Calculations on an O atom (bonded to 2 Ga and 1 Zn; to 3 Ga without the defect; 1.81 Å from the defect) at an O vacancy holding two H (charge +2; as one H on metal and a hydroxyl; the missing O was bonded to 2 Ga and 1 Zn; nearest metals Ga at 1.7 Å, Zn at 1.9 Å, Ga at 2.5 Å, Ga at 3.1 Å and In at 3.5 Å) in In-Ga-Zn oxide (amorphous, 1:3:2 metal atomic ratio) with LAK on r2SCAN geometries (remark: such values missed their lab check; a learned potential made the glass) yield a nuclear quadrupole coupling constant C_Q of ¹⁷O of 4.79 MHz. Calculations on an O atom (bonded to 1 In and 2 Ga; 2.67 Å from the defect) at an O vacancy holding two H (charge 0; as two H on metals; the missing O was bonded to 2 In, 1 Ga and 1 Zn; nearest metals Ga at 1.7 Å, Zn at 2.1 Å, In at 2.5 Å, In at 2.8 Å and Ga at 2.9 Å) in low-density a-InGaZnO₄ model with ρ = 5.53 g·cm⁻³ with LAK on r2SCAN geometries (remark: such values missed their lab check; a learned potential made the glass) yield a nuclear quadrupole coupling constant C_Q of ¹⁷O of 5.12 MHz. With HSE06 on r2SCAN geometries, we obtain for an O atom (bonded to 1 Ga and 2 Zn; 3.99 Å from the defect) at interstitial H (charge -1; as a hydroxyl; nearest metals Ga at 2.5 Å, Ga at 2.5 Å, Zn at 2.5 Å, Zn at 2.6 Å and Zn at 2.8 Å) in Ga-Zn-O in the amorphous phase (Ga:Zn at. ratio 1:1) (remark: such values missed their lab check; a learned potential made the glass; metals trap two of the electrons, and in HSE06 such forms are almost never as stable as charge +1) a nuclear quadrupole coupling constant C_Q of ¹⁷O of 5.02 MHz. With r2SCAN, we obtain for an O atom (of a hydroxyl; neighbours Ga at 1.91 Å (which has 5 O), Zn at 2.02 Å (4 O); H at 0.989 Å; 0.99 Å from the defect) at interstitial H (charge -1; as a hydroxyl; nearest metals Zn at 2.3 Å, Ga at 2.4 Å, Zn at 2.7 Å, In at 2.8 Å and Ga at 2.8 Å) in In-Ga-Zn oxide (amorphous, 3:1:2 metal atomic ratio) (remark: such values missed their lab check; a learned potential made the glass; it may ionize in a larger cell; metals trap two of the electrons, and in HSE06 such forms are almost never as stable as charge +1; includes a lasting rearrangement of the glass) a nuclear quadrupole coupling constant C_Q of ¹⁷O of -4.91 MHz and a η_Q of 0.28. With HSE06 on r2SCAN geometries, we obtain for an O atom (bonded to 3 In; 3.06 Å from the defect) at an O vacancy holding one H (charge +1; as H on metal; the missing O was bonded to 3 In and 1 Ga; nearest metals In at 2.2 Å, In at 2.2 Å, In at 2.3 Å, Ga at 2.4 Å and In at 3.1 Å) in amorphous In-Ga-Zn oxide (In:Ga:Zn = 4:1:1) (remark: such values missed their lab check; a learned potential made the glass) a nuclear quadrupole coupling constant C_Q of ¹⁷O of 6.04 MHz. Calculations on an O atom (bonded to 4 Zn at 1.95 to 2.02 Å) in In-Ga-Zn oxide (amorphous, 1:1:4 metal atomic ratio) (pristine structure from quench run 3) with LAK on r2SCAN geometries (remark: such values missed their lab check; a learned potential made the glass) yield a nuclear quadrupole coupling constant C_Q of ¹⁷O of -1.27 MHz. Calculations on an O atom (bonded to 2 In and 2 Zn; 2.98 Å from the defect) at an O vacancy (charge 0; the missing O was bonded to 2 In and 1 Zn; nearest metals In at 1.7 Å, Zn at 1.7 Å, In at 1.8 Å, Zn at 3.4 Å and Zn at 3.5 Å) in In-Zn-O in the amorphous phase (In:Zn at. ratio 1:1) with r2SCAN (remark: such values missed their lab check; a learned potential made the glass) yield a nuclear quadrupole coupling constant C_Q of ¹⁷O of 1.47 MHz and a η_Q of 0.52. Calculations on an O atom (bonded to 1 In and 3 Zn at 1.91 to 2.11 Å) in amorphous In-Zn oxide (In:Zn = 1:3) (defect-free, quenched sample 3) with HSE06 on r2SCAN geometries (remark: such values missed their lab check; a learned potential made the glass) yield a nuclear quadrupole coupling constant C_Q of ¹⁷O of 2.34 MHz. With HSE06 on r2SCAN geometries, we obtain for an O atom (bonded to 1 In and 2 Ga; 2.80 Å from the defect) at an O vacancy holding two H (charge +2; as one H on metal and a hydroxyl; the missing O was bonded to 2 In, 1 Ga and 1 Zn; nearest metals Ga at 1.8 Å, In at 2.2 Å, Zn at 2.5 Å, In at 2.5 Å and In at 3.6 Å) in amorphous In-Ga-Zn oxide (In:Ga:Zn = 2:3:1) (remark: such values missed their lab check; a learned potential made the glass) a nuclear quadrupole coupling constant C_Q of ¹⁷O of 5.17 MHz. Calculations on an O atom (bonded to 2 In and 1 Zn; to 2 In and 2 Zn without the defect; 3.03 Å from the defect) at interstitial H (charge -1; as a hydroxyl; nearest metals In at 2.5 Å, In at 2.6 Å, In at 2.8 Å, Zn at 2.8 Å and Ga at 3.0 Å) in In-Ga-Zn oxide (amorphous, 1:1:2 metal atomic ratio) with LAK on r2SCAN geometries (remark: such values missed their lab check; a learned potential made the glass; metals trap two of the electrons, and in HSE06 such forms are almost never as stable as charge +1; includes a lasting rearrangement of the glass; the sign means little, as η is near 1) yield a nuclear quadrupole coupling constant C_Q of ¹⁷O of -1.87 MHz. With HSE06 on r2SCAN geometries, we obtain for an O atom (bonded to 2 Ga and 1 Zn at 1.79 to 2.12 Å) in amorphous In-Ga-Zn oxide (In:Ga:Zn = 1:3:6) (defect-free, quenched sample 3) (remark: such values missed their lab check; a learned potential made the glass) a nuclear quadrupole coupling constant C_Q of ¹⁷O of -5.06 MHz. Calculations on an O atom (bonded to 3 In and 1 Ga at 1.85 to 2.55 Å) in In-Ga-O in the amorphous phase (In:Ga at. ratio 1:1) (pristine structure from quench run 1) with r2SCAN with semicore states (remark: such values missed their lab check; a learned potential made the glass) yield a nuclear quadrupole coupling constant C_Q of ¹⁷O of 2.66 MHz. With r2SCAN, we obtain for an O atom (bonded to 3 In at 2.06 to 2.25 Å) in In-Ga-Zn oxide (amorphous, 4:2:3 metal atomic ratio) (pristine structure from quench run 5) (remark: such values missed their lab check; a learned potential made the glass) a nuclear quadrupole coupling constant C_Q of ¹⁷O of -3.19 MHz and a η_Q of 0.85. With HSE06 on r2SCAN geometries, we obtain for an O atom (bonded to 1 In, 1 Ga and 1 Zn at 1.84 to 2.05 Å) (the higher in coupling of 2 such) in In-Ga-Zn oxide (amorphous, 2:2:1 metal atomic ratio) (pristine structure from quench run 6) (remark: such values missed their lab check; a learned potential made the glass) a nuclear quadrupole coupling constant C_Q of ¹⁷O of 5.66 MHz. Calculations on an O atom (bonded to 3 In; 3.32 Å from the defect) at interstitial H (charge -1; as a hydroxyl; nearest metals In at 2.7 Å, In at 2.8 Å, In at 2.8 Å, In at 2.8 Å and In at 2.9 Å) in In-Zn-O in the amorphous phase (In:Zn at. ratio 5:1) with LAK on r2SCAN geometries (remark: such values missed their lab check; a learned potential made the glass; metals trap two of the electrons, and in HSE06 such forms are almost never as stable as charge +1; includes a lasting rearrangement of the glass) yield a nuclear quadrupole coupling constant C_Q of ¹⁷O of 4.56 MHz. Calculations on an O atom (bonded to 2 In and 1 Ga; 2.76 Å from the defect) at interstitial H (charge -1; as H on metal; nearest metals In at 1.9 Å, In at 2.0 Å, In at 3.2 Å, In at 3.4 Å and In at 3.5 Å) in In-Ga-O in the amorphous phase (In:Ga at. ratio 3:1) with r2SCAN (remark: such values missed their lab check; a learned potential made the glass; usually not the lowest form at this charge) yield a nuclear quadrupole coupling constant C_Q of ¹⁷O of 6.08 MHz and a η_Q of 0.14. Calculations on an O atom (bonded to 2 In and 2 Zn at 2.01 to 2.21 Å) in In-Ga-Zn oxide (amorphous, 3:1:1 metal atomic ratio) (pristine structure from quench run 2) with LAK on r2SCAN geometries (remark: such values missed their lab check; a learned potential made the glass) yield a nuclear quadrupole coupling constant C_Q of ¹⁷O of -2.31 MHz. With r2SCAN, we obtain for an O atom (bonded to 3 Ga; 3.40 Å from the defect) at interstitial H (charge -1; as H on metal; nearest metals Ga at 1.5 Å, Ga at 2.0 Å, Ga at 3.2 Å, Zn at 3.3 Å and Ga at 3.6 Å) in amorphous Ga-Zn oxide (Ga:Zn = 5:1) (remark: such values missed their lab check; a learned potential made the glass; usually not the lowest form at this charge; includes a lasting rearrangement of the glass) a nuclear quadrupole coupling constant C_Q of ¹⁷O of 3.93 MHz and a η_Q of 0.43. With HSE06 on r2SCAN geometries, we obtain for an O atom (bonded to 3 Ga; 3.93 Å from the defect) at interstitial H (charge +1; as a hydroxyl; nearest metals In at 2.5 Å, Ga at 2.5 Å, In at 2.6 Å, Ga at 3.0 Å and Ga at 3.0 Å) in amorphous In-Ga-Zn oxide (In:Ga:Zn = 1:2:1) (remark: such values missed their lab check; a learned potential made the glass; includes a lasting rearrangement of the glass) a nuclear quadrupole coupling constant C_Q of ¹⁷O of 6.29 MHz. Calculations on an O atom (bonded to 1 Ga and 2 Zn; to 1 In, 1 Ga and 2 Zn without the defect; 1.77 Å from the defect) at interstitial H (charge +1; as a hydroxyl; nearest metals Zn at 2.3 Å, Zn at 2.3 Å, In at 2.6 Å, Ga at 2.8 Å and In at 3.0 Å) in In-Ga-Zn oxide (amorphous, 2:1:1 metal atomic ratio) with LAK on r2SCAN geometries (remark: such values missed their lab check; a learned potential made the glass) yield a nuclear quadrupole coupling constant C_Q of ¹⁷O of 3.91 MHz.